First-principles data

Crystal; System; Method; Remark; Result
gaseous Zr(MeCp)2(OMe)⁺; singlet, cation of: methoxobis(methylcyclopentadienyl)zirconium; ωB97X-D3(BJ); -; "Hirshfeld charge of the zirconium atom 0.72 e; Hirshfeld charge on each methylcyclopentadienyl ligand 0.20 e; methoxy group Hirshfeld charge q(OMe) -0.12 e"
gaseous ZrHCl2⁺; singlet, cation of: dichlorohydridozirconium; ωB97X-D3(BJ); -; "Hirshfeld charge of the zirconium atom 1.10 e; Hirshfeld charge of the hydrogen atom -0.09 e; Hirshfeld (stockholder) charge of each Cl atom 0.00 e"
gaseous Zr(GeH3)Cl3⁺; doublet, cation of: trichloro(germyl)zirconium; ωB97X-D3(BJ); -; "Hirshfeld charge of the zirconium atom 0.70 e; Hirshfeld charge on the germyl ligand 0.50 e; Hirshfeld (stockholder) charge of each Cl atom -0.06 e; Hirshfeld spin population ρ_spin(Zr) 0.18; Hirshfeld spin population on the germyl ligand 0.74; spin population (Hirshfeld) of each chlorine atom 0.02"
gaseous ZrCl2(NEt2)⁺; singlet, rearranged, cation of: dichloro(diethylamido)zirconium; ωB97X-D3(BJ); -; "Hirshfeld charge of the zirconium atom 0.82 e; Hirshfeld (stockholder) charge of each Cl atom -0.11 e"
gaseous ZrCpCl3; name: trichloro(cyclopentadienyl)zirconium; ωB97X-D3(BJ); -; "Hirshfeld charge of the zirconium atom 0.54 e; Hirshfeld charge of the cyclopentadienyl ligand 0.10 e; Hirshfeld (stockholder) charge of each Cl atom -0.21 e"
gaseous ZrCl3(OPh); name: trichloro(phenoxo)zirconium; ωB97X-D3(BJ); -; "Hirshfeld charge of the zirconium atom 0.70 e; Hirshfeld (stockholder) charge of each Cl atom -0.19 e; Hirshfeld charge on the phenoxo ligand -0.13 e"
gaseous ZrH4⁺; doublet, rearranged, cation of: zirconium tetrahydride; ωB97X-D3(BJ); -; "Hirshfeld charge of the zirconium atom 1.13 e; minimum Hirshfeld charge on a single H atom -0.11 e; most positive Hirshfeld charge on a single H atom 0.05 e; Hirshfeld spin population ρ_spin(Zr) 0.96; lowest spin population on an individual hydrogen atom from Hirshfeld analysis 0.00; most positive spin population of an individual hydrogen atom from Hirshfeld analysis 0.02"
gaseous ZrCl4(PH3)⁻; doublet, anion of: tetrachloro(phosphine)zirconium; ωB97X-D3(BJ); -; "Hirshfeld charge of the zirconium atom 0.28 e; minimum Hirshfeld charge on a single Cl atom -0.37 e; most positive Hirshfeld charge on a single Cl atom -0.33 e; phosphine ligand charge (Hirshfeld) 0.09 e; Hirshfeld spin population ρ_spin(Zr) 0.75; lowest spin population on an individual chlorine atom from Hirshfeld analysis 0.03"
gaseous ZrF3(NMe2); name: (dimethylamido)trifluorozirconium; ωB97X-D3(BJ); -; "Hirshfeld charge of the zirconium atom 0.91 e; Hirshfeld (stockholder) charge of each F atom -0.29 e; NMe₂ fragment Hirshfeld charge -0.05 e"
gaseous ZrHF2⁻; singlet, anion of: difluorohydridozirconium; ωB97X-D3(BJ); -; "Hirshfeld charge of the zirconium atom -0.04 e; Hirshfeld charge of the hydrogen atom -0.26 e; Hirshfeld (stockholder) charge of each F atom -0.35 e"
gaseous Zr(NEt2)4; name: tetrakis(diethylamido)zirconium; ωB97X-D3(BJ); -; "Hirshfeld charge of the zirconium atom 0.62 e; least positive Hirshfeld charge on one diethylamido ligand -0.17 e; most positive Hirshfeld charge on one diethylamido ligand -0.16 e"
gaseous ZrFCl2⁻; singlet, anion of: dichlorofluorozirconium; ωB97X-D3(BJ); a ground state's spin is unsure; "Hirshfeld charge of the zirconium atom 0.02 e; Hirshfeld charge of the fluorine atom -0.32 e; Hirshfeld (stockholder) charge of each Cl atom -0.35 e"
gaseous ZrF4(SMe2)⁺; doublet, in loosely held pieces, cation of: (dimethyl sulfide)tetrafluorozirconium; ωB97X-D3(BJ); -; "Hirshfeld charge of the zirconium atom 1.09 e; minimum Hirshfeld charge on a single F atom -0.27 e; most positive Hirshfeld charge on a single F atom -0.24 e; Hirshfeld spin population ρ_spin(Zr) 0.00; lowest spin population on an individual fluorine atom from Hirshfeld analysis 0.00; most positive spin population of an individual fluorine atom from Hirshfeld analysis 0.03"
gaseous Zr(OEt)4⁻; doublet, anion of: tetraethoxozirconium; ωB97X-D3(BJ); the ion is at best metastable; "Hirshfeld charge of the zirconium atom 0.55 e; least positive Hirshfeld charge on one ethoxo ligand -0.39 e; most positive Hirshfeld charge on one ethoxo ligand -0.38 e; Hirshfeld spin population ρ_spin(Zr) 0.84; Hirshfeld spin population on each ethoxo ligand 0.04"
gaseous ZrCl3(dmp)⁻; doublet, anion of: trichloro(3-dimethylaminopropyl)zirconium; ωB97X-D3(BJ); -; "Hirshfeld charge of the zirconium atom 0.35 e; minimum Hirshfeld charge on a single Cl atom -0.37 e; most positive Hirshfeld charge on a single Cl atom -0.35 e; Hirshfeld charge on the 3-dimethylaminopropyl ligand -0.29 e; Hirshfeld spin population ρ_spin(Zr) 0.79; lowest spin population on an individual chlorine atom from Hirshfeld analysis 0.03"
gaseous Zr(OtBu)3; name: tris(tert-butoxo)zirconium; ωB97X-D3(BJ); -; "Hirshfeld charge of the zirconium atom 0.61 e; Hirshfeld charge on each tert-butoxo ligand -0.21 e; Hirshfeld spin population ρ_spin(Zr) 0.94; Hirshfeld spin population on each tert-butoxo ligand 0.02"